Relaxed structures from a DFT study of a free-standing (0001) film of 6 cation layers cut from wurtzite (P63mc) GaN; 2×2 cell, with 1 × (OH⁻ added on the positive face and H⁺ added on the negative face) per 35 Å² cell

They can include metastable forms, forms that only their symmetry keeps from distorting, and reference structures, such as a clean host or a free molecule. Many lattices were held, and may come from another functional. Learned potentials proposed many of the starting structures, and made any amorphous part.

A film (24 Ga, 2 H, 24 N and 1 O atoms), relaxed in r2SCAN+rVV10:
51
Lattice="6.3693 0 0 3.1847 5.516 0 0 0 30.7" pbc="T T F"
H 4.777 4.597 6.978
N 4.779 4.596 7.999
N 3.186 1.838 8.129
N 6.373 1.837 8.126
N 7.964 4.595 8.129
Ga 4.779 0.919 8.479
Ga 3.161 3.66 8.55
Ga 6.398 3.66 8.548
Ga 1.595 0.949 8.551
N 1.593 0.904 10.574
N 4.776 0.92 10.565
N 3.198 3.684 10.573
N 6.355 3.684 10.57
Ga 3.184 1.839 11.121
Ga 6.369 1.839 11.118
Ga 7.961 4.596 11.115
Ga 4.777 4.596 11.17
N 3.184 1.84 13.137
N 6.367 1.839 13.131
N 7.958 4.596 13.126
N 4.775 4.596 13.157
Ga 1.589 0.923 13.718
Ga 4.777 0.915 13.712
Ga 3.176 3.679 13.718
Ga 6.372 3.675 13.716
N 1.589 0.921 15.718
N 4.779 0.91 15.716
N 3.175 3.686 15.72
N 6.367 3.676 15.717
Ga 3.188 1.842 16.28
Ga 6.366 1.839 16.297
Ga 4.775 4.596 16.293
Ga 7.95 4.593 16.316
N 3.199 1.849 18.248
N 6.367 1.84 18.3
N 4.776 4.598 18.298
N 7.936 4.584 18.355
Ga 1.622 0.939 18.86
Ga 4.763 0.941 18.886
Ga 3.195 3.658 18.884
Ga 6.329 3.657 18.898
N 1.67 0.967 20.788
N 4.768 0.926 20.878
N 3.184 3.671 20.877
N 6.296 3.638 21.143
Ga 7.939 4.586 21.215
Ga 6.414 1.699 21.496
Ga 4.676 4.709 21.496
Ga 3.2 1.851 21.727
O 0.497 0.289 22.921
H 0.033 0.02 23.722

A film (24 Ga, 2 H, 24 N and 1 O atoms), relaxed in r2SCAN+rVV10:
51
Lattice="6.3693 0 0 3.1847 5.516 0 0 0 31.2" pbc="T T F"
H 4.779 4.591 7.023
N 4.762 4.601 8.044
Ga 4.785 0.911 8.119
N 6.341 1.865 8.108
N 7.921 4.603 8.108
N 3.197 1.828 8.532
Ga 1.494 0.934 8.602
Ga 6.381 3.667 8.616
Ga 3.119 3.75 8.602
Ga 3.241 1.803 10.549
N 1.563 0.874 10.679
N 3.206 3.72 10.679
N 6.346 3.687 10.668
N 4.749 0.932 11.255
Ga 6.431 1.872 11.261
Ga 7.961 4.521 11.261
Ga 4.781 4.591 11.327
Ga 4.714 0.952 13.219
N 4.785 4.588 13.343
N 6.404 1.875 13.355
N 7.945 4.543 13.355
N 3.212 1.819 13.945
Ga 1.523 0.886 13.961
Ga 3.176 3.748 13.961
Ga 6.365 3.676 13.992
Ga 3.246 1.799 15.906
N 1.552 0.878 16.037
N 3.196 3.726 16.038
N 6.348 3.685 16.026
Ga 6.43 1.867 16.64
Ga 7.964 4.523 16.64
N 4.739 0.937 16.651
Ga 4.766 4.599 16.684
Ga 4.742 0.933 18.619
N 6.435 1.865 18.702
N 7.965 4.518 18.703
N 4.766 4.597 18.731
Ga 6.373 3.668 19.314
Ga 1.558 0.919 19.352
N 3.273 1.781 19.434
Ga 3.162 3.698 19.352
N 6.311 3.702 21.285
N 1.545 0.94 21.479
Ga 3.325 1.75 21.455
N 3.136 3.697 21.48
Ga 4.726 4.618 21.684
Ga 6.399 1.925 22.13
Ga 7.893 4.514 22.13
N 4.801 0.896 22.27
O 7.304 3.128 23.52
H 7.914 2.775 24.177

A film (24 Ga, 2 H, 24 N and 1 O atoms), relaxed in r2SCAN+rVV10:
51
Lattice="6.3693 0 0 3.1847 5.516 0 0 0 31.5" pbc="T T F"
H 4.782 4.594 7.003
N 4.765 4.604 8.023
Ga 4.788 0.913 8.098
N 6.343 1.868 8.087
N 7.924 4.606 8.088
N 3.199 1.83 8.51
Ga 1.496 0.937 8.58
Ga 6.384 3.669 8.595
Ga 3.122 3.753 8.58
Ga 3.242 1.805 10.527
N 6.348 3.69 10.647
N 1.565 0.877 10.658
N 3.208 3.722 10.658
N 4.749 0.935 11.234
Ga 6.432 1.874 11.238
Ga 7.962 4.524 11.238
Ga 4.782 4.593 11.307
Ga 4.715 0.954 13.199
N 6.405 1.876 13.332
N 7.946 4.545 13.332
N 4.787 4.59 13.326
Ga 1.524 0.889 13.941
N 3.213 1.821 13.928
Ga 3.176 3.75 13.941
Ga 6.369 3.676 13.97
Ga 3.244 1.803 15.889
N 1.55 0.883 16.019
N 3.194 3.73 16.019
N 6.356 3.683 16.006
N 4.74 0.939 16.629
Ga 6.43 1.867 16.628
Ga 7.966 4.527 16.628
Ga 4.772 4.598 16.651
Ga 4.709 0.957 18.593
N 6.414 1.865 18.717
N 7.959 4.542 18.717
N 4.78 4.593 18.67
Ga 1.55 0.882 19.327
Ga 3.194 3.729 19.327
Ga 6.357 3.682 19.298
N 3.225 1.813 19.359
N 6.336 3.694 21.318
N 1.521 0.886 21.413
Ga 3.213 1.82 21.382
N 3.176 3.752 21.412
Ga 6.314 1.836 21.731
Ga 7.934 4.643 21.73
N 4.738 0.939 22.03
Ga 4.769 4.599 22.096
O 5.193 4.354 23.849
H 4.578 4.704 24.497

A film (24 Ga, 2 H, 24 N and 1 O atoms), relaxed in r2SCAN+rVV10:
51
Lattice="6.3693 0 0 3.1847 5.516 0 0 0 31.4" pbc="T T F"
H 4.778 4.595 7
N 4.795 4.604 8.02
Ga 4.771 0.914 8.096
N 3.216 1.868 8.083
N 8.005 4.606 8.085
N 6.359 1.831 8.509
Ga 1.694 0.937 8.579
Ga 3.176 3.67 8.592
Ga 6.437 3.753 8.579
Ga 6.316 1.806 10.526
N 3.211 3.69 10.645
N 1.625 0.877 10.657
N 6.35 3.723 10.657
N 4.809 0.935 11.234
Ga 3.126 1.875 11.238
Ga 7.966 4.524 11.238
Ga 4.776 4.594 11.307
Ga 4.843 0.954 13.199
N 3.152 1.876 13.333
N 7.98 4.545 13.332
N 4.772 4.59 13.328
Ga 1.665 0.889 13.945
N 6.344 1.82 13.931
Ga 6.383 3.75 13.945
Ga 3.188 3.676 13.97
Ga 6.311 1.801 15.892
N 1.637 0.882 16.025
N 3.2 3.683 16.008
N 6.364 3.728 16.024
N 4.813 0.937 16.632
Ga 3.125 1.869 16.635
Ga 7.961 4.525 16.637
Ga 4.785 4.596 16.654
Ga 4.846 0.958 18.594
N 3.144 1.869 18.725
N 7.97 4.544 18.728
N 4.776 4.592 18.674
Ga 1.636 0.883 19.325
Ga 3.202 3.685 19.314
Ga 6.364 3.732 19.333
N 6.33 1.816 19.352
N 1.664 0.882 21.389
Ga 6.345 1.815 21.372
N 3.23 3.694 21.354
N 6.389 3.746 21.416
Ga 3.237 1.824 21.729
Ga 7.994 4.642 21.751
N 4.822 0.944 22.038
Ga 4.812 4.613 22.11
O 4.609 4.713 23.912
H 4.939 3.956 24.4

A film (24 Ga, 2 H, 24 N and 1 O atoms), relaxed in r2SCAN+rVV10:
51
Lattice="6.3693 0 0 3.1847 5.516 0 0 0 31.6" pbc="T T F"
H 4.77 4.616 6.996
N 3.167 1.863 7.972
N 4.773 4.613 8.015
Ga 4.743 0.955 8.155
N 6.342 1.817 8.54
N 7.98 4.655 8.54
Ga 3.225 3.611 8.649
Ga 1.682 0.938 8.65
Ga 6.343 3.708 8.656
N 1.652 0.884 10.661
Ga 6.341 1.819 10.683
N 3.258 3.665 10.661
N 6.321 3.722 10.701
Ga 7.979 4.656 10.682
N 4.812 0.916 11.31
Ga 3.106 1.899 11.402
Ga 4.775 4.613 11.418
Ga 4.848 0.894 13.316
N 3.145 1.876 13.362
N 4.769 4.616 13.36
N 6.344 1.821 13.975
N 7.979 4.651 13.974
Ga 1.665 0.901 14.104
Ga 3.251 3.646 14.103
Ga 6.323 3.721 14.066
N 1.656 0.889 16.085
Ga 6.323 1.822 16.079
N 3.257 3.663 16.084
N 6.318 3.725 16.117
Ga 7.968 4.671 16.077
N 4.81 0.917 16.739
Ga 3.11 1.9 16.833
Ga 4.782 4.61 16.84
Ga 4.847 0.899 18.743
N 3.141 1.887 18.794
N 4.767 4.623 18.781
N 6.337 1.836 19.387
N 7.972 4.66 19.399
Ga 1.636 0.914 19.497
Ga 3.234 3.674 19.508
Ga 6.323 3.729 19.509
N 1.657 0.896 21.495
Ga 6.318 1.824 21.538
N 3.261 3.663 21.517
N 6.324 3.725 21.552
Ga 7.97 4.679 21.554
Ga 3.237 1.823 21.95
N 4.813 0.922 22.162
Ga 4.797 4.62 22.281
O 4.655 4.88 24.066
H 5.099 4.22 24.604
